PET-OMAD-S (machine-learned potential) run on SnPbS2 (P4/nmm, No. 129) finished: lowest zone-centre optic mode frequency (negative when imaginary) = -39.88 cm^-1
rigid-ion Morse (force field) run on rutile SnO2 (P42/mnm), +2% uniaxial strain along [001], other dimensions held finished: lowest zone-centre optic mode frequency (negative when imaginary) = 168.8 cm^-1
EAM (force field) run on Zr2AgNi (P4/mmm, No. 123) (remark: doubtful: it relaxed to a cell whose proportions differ from the given one's by over 8%) finished: lowest zone-centre optic mode frequency (negative when imaginary) = 105.2 cm^-1
PET-OMAD-S+D3(BJ) (machine-learned potential) run on AgInCl4 (C2/m, No. 12), biaxial ε∥ = -1.5%, (100) plane finished: lowest zone-centre optic mode frequency (negative when imaginary) = 38.99 cm^-1
PET-OMat-S (machine-learned potential) run on CuAu-type InGaP2, under uniaxial strain of +1.5% in the [110] direction finished: lowest zone-centre optic mode frequency (negative when imaginary) = 76.11 cm^-1
PBEsol+D3(BJ) run on HgZn2SeTe2 (P3m1, No. 156), biaxial ε∥ = -3.6%, (0001) plane finished: lowest zone-centre optic mode frequency (negative when imaginary) = 19.88 cm^-1
PET-MAD-S 1.6 (machine-learned potential) run on FeSi-type RuSi (P213) finished: lowest zone-centre optic mode frequency (negative when imaginary) = 137.8 cm^-1
PET-OMat-S (machine-learned potential) run on CoPtCu (I4mm, No. 107) finished: lowest zone-centre optic mode frequency (negative when imaginary) = 132.3 cm^-1
rev-vdW-DF2 run on B3PAs2 (Imm2, No. 44) finished: lowest zone-centre optic mode frequency (negative when imaginary) = 181.6 cm^-1
MACE-MPA-0 (machine-learned potential) run on Pd4GeSi (P-6m2, No. 187) finished: lowest zone-centre optic mode frequency (negative when imaginary) = -96.62 cm^-1
DFT-LDA run on TiIrCo2 (P4/mmm) finished: lowest zone-centre optic mode frequency (negative when imaginary) = 167.8 cm^-1
PET-OMat-S (machine-learned potential) run on TiNbS4 (P21/c, No. 14) finished: lowest zone-centre optic mode frequency (negative when imaginary) = 41.39 cm^-1
vdW-DF run on Sn3PtS8 (R-3m, No. 166), biaxial ε∥ = +0.8%, (0001) plane finished: lowest zone-centre optic mode frequency (negative when imaginary) = 65.56 cm^-1
SevenNet-l3i5 (machine-learned potential) run on Ta4Ru2C3N3 (P-62m) finished: lowest zone-centre optic mode frequency (negative when imaginary) = 62.21 cm^-1
SevenNet-l3i5 (machine-learned potential) run on LiReO4 (Fd-3m) finished: lowest zone-centre optic mode frequency (negative when imaginary) = 60.81 cm^-1
SCC-DFTB (tight binding) run on R8 Si (R-3), -0.5% uniaxial strain along [0001] finished: lowest zone-centre optic mode frequency (negative when imaginary) = 133.7 cm^-1